First-principles data

Crystal, Space group, Case, Functional, Remark, Result, experiment
Pb2InBr5, I4/mcm, -, r2SCAN+rVV10, -, ρ 6.31 g/cm^3; ΔE vs. competing phases 7 meV/atom; cohesive energy 3.01 eV/atom, -
copper containing trace gold at 575 °C under an applied +0.4 GPa, -, -, PBEsol, positive pressure is hydrostatic tension, solute–vacancy binding energy 0.148 eV; barrier height of the exchange jump 0.810 eV; solute relaxation volume 6.63 Å^3, -
GeIrV, Pnma, -, r2SCAN, -, magnetic moment 0.00 μB/atom, -
F₆O₆Sb₄Zn₃, I-43m, -, r2SCAN, -, magnetic moment 0.00 μB/atom, -
Ca₃Pt₂, R-3, -, r2SCAN, -, ρ 6.78 g/cm^3; ΔE vs. competing phases -17 meV/atom; cohesive energy 4.43 eV/atom; density of states at the Fermi energy 0.38 per eV per atom, -
BaIrP, P4/nmm, -, r2SCAN, -, magnetic moment 0.00 μB/atom, -
Cd₂Cl₆Hg, R-3m, -, HSE06, -, calculated energy band gap 3.83 eV, -
Cl₄PtRb₂, P4/mmm, -, r2SCAN+rVV10, -, ΔHf -1.62 eV/atom, -
B₄Co₃Ni (210) surface, Pm, -, r2SCAN, -, ΔE‡_diss from H₂O(g) (r²SCAN) 0.36 eV; r2SCAN H₂O* dissociation barrier 0.97 eV; H₂O dissociation TS energy (r2SCAN) 0.36 eV; non-dissociative H₂O adsorption energy with the r2SCAN functional -0.62 eV; dissociative chemisorption energy of H₂O with fragments on neighbouring sites at the r²SCAN level -0.84 eV, -
K₂La₄O₁₅Ti₄, P4/mmm, -, r2SCAN, -, ΔHf -3.36 eV/atom, -
MnV (100) surface, P4/nmm, spin-paired calculation, PBE, -, E_surf 3.11 J m-2, -
F on a 3-fold site neighboring Y in a 2 nm HfO₂ film over a 1.25 nm SiO₂ interfacial layer with a +0.2 V dipole layer, -, -, PBEsol, -, equivalent oxide thickness 1.70 nm, -
brannerite-type MgV2O6, C2/m, (111) surface, r2SCAN, -, E_surf 0.74 J m-2, -
BaGdSb, I4/mmm, -, r2SCAN+rVV10, -, ΔHf -1.06 eV/atom, -
FNTh, R-3m, -, r2SCAN+rVV10, -, ΔHf -3.14 eV/atom, -
PbEuTe2, P4/mmm, -, r2SCAN+rVV10, -, ρ 7.37 g/cm^3; ΔE vs. competing phases 5 meV/atom; cohesive energy 3.85 eV/atom, -
TcWZr₂ (111) surface, Fm-3m, -, r2SCAN+rVV10, -, E_surf 2.60 J m-2, -
Si–O–Si(O)(O) dimer terminated by F (left) and NH₂ (right) at −1% strain, -, -, PBE, -, steric and strain contribution to the energy 0.10 eV per dimer; IE 4.92 eV, -
BiBrCl6, C2, -, a fit to the RPA's screening (on r2SCAN's bands), -, range-separation parameter μ 1.17 Å⁻¹, -
AlBr₄Cu, P-42c, -, "the study of doping limits (r2SCAN, against HSE06's band edges)", -, E_pin(p-type) − E_VBM -0.13 eV; n-type doping limit below the CBM 2.44 eV, -
ordered Rb₀.₅K₀.₅SiH₃, R-3m, -, "r2SCAN+U, at the ground state's structure", -, estimated depth of the Eu²⁺ 5d level below the conduction band minimum 1.33 eV, -
BaHSbYb (001) surface, P4/nmm, -, r2SCAN+rVV10, -, E_surf 0.35 J m-2, -
H₅Hg₂Zr₃ (001) surface, P4/nmm, -, r2SCAN+rVV10, -, E_surf 0.78 J m-2, -
AsSSrTa (10-11) surface, P6₃mc, -, r2SCAN, may be polar, E_surf 0.84 J m-2, -
hexagonal close-packed Tc (10-10) surface, -, -, PBE, -, work function φ 4.48 eV, Tc (P63/mmc): work function 4.88 eV (polycrystal)
"silicon containing 10^19.15 gallium atoms per cm³, grown in a 10^−3.5 bar hydrogen atmosphere at 700 °C and then heat-treated at 400 °C", -, -, r2SCAN, "in holes, at the solubility limit", log₁₀ of the upper limit on doping in cm⁻³ 19.67, -
NbOCl3, C2/c, (20-1) surface, r2SCAN+rVV10, may be polar, E_surf 0.25 J m-2, -
PbPtS2, P4bm, no spin, r2SCAN, -, ΔHf -0.50 eV/atom, -
CoLaSi, P4/nmm, -, r2SCAN+rVV10, the magnetic order is undecided, largest atomic magnetic moment 0.84 Bohr magnetons; magnetization 0.00 T; absolute spin polarisation at the Fermi level 0.0 %; FM stabilisation energy against the most favourable competing order -3 meV per magnetic atom, -
"CuAlO₂–CuGaO₂ alloy (50% CuGaO₂) doped with Mg to 10^20.7 cm⁻³, grown at 1100 °C, anion share 0.8, copper share 1 and a hydrogen partial pressure of 10^−2 bar, with a post-growth anneal at 600 °C", -, -, r2SCAN, "hydrogen from H2 or its compound with the anion, whichever gives it the lower chemical potential; in holes, at the solubility limit", log₁₀ of the upper limit on doping in cm⁻³ 21.02, -
Ni₂RaSi₂Sr (100) surface, C222₁, spin-paired calculation, r2SCAN, -, work function φ 1.31 eV, -
CaRh₂Sc, Fm-3m, -, r2SCAN, -, ΔHf -0.65 eV/atom, -